{"formula": "germanium carbide", "sg": "R3̄m", "xc": "GFN1-xTB (tight binding)", "computed direct gap E_g,dir [eV]": 1.329}
{"formula": "CoWP", "sg": "Pnma", "case": "strained +2.4% in shear between [010] and [001]", "xc": "r²SCAN", "mean nearest-neighbour distance [angstrom]": 2.232, "minimum first-shell distance around Co [angstrom]": 2.168, "d_max from Co to its first coordination shell [angstrom]": 2.345}
{"formula": "Ni2Ti2P3F3", "sg": "R3", "xc": "GGA-PBE", "mass density [g/cm³]": 3.443, "mean nearest-neighbour distance [angstrom]": 2.071, "cell parameter a [angstrom]": 5.455, "lattice constant c [angstrom]": 20.39, "average P-site bond length (4 nearest neighbors) [angstrom]": 2.332}
{"formula": "Zr₃Se₄Te₂", "sg": "P3m1", "xc": "optB88-vdW", "electronic density of states near the Fermi level (within about 0.2 eV) [states/eV per atom]": 0.164}
{"formula": "WMoSeTe3", "sg": "P3m1", "case": "-2.25% biaxial strain in the (0001) plane, other dimensions held", "xc": "HSE06@PBE", "computed direct gap E_g,dir [eV]": 1.492}
{"formula": "silica", "sg": "P1", "expt.": "SiO2 (amorphous, fused silica): band gap = 9.0 eV (298 K)", "xc": "PBE0@PBE", "computed electronic band gap [eV]": 8.31}
{"formula": "AuSbF2Br2", "sg": "P4mm", "xc": "PBE+D3(BJ)", "electronic density of states near the Fermi level (within about 0.2 eV) [states/eV per atom]": 0.143}
{"formula": "BSb", "case": "sheet, +1% biaxial strain in its plane", "xc": "SevenNet-0 (machine-learned potential)", "E_strained − E_unstrained [meV per atom]": 4.824, "average in-plane stress σ_2D (+ tensile, − compressive) [N/m]": 1.128}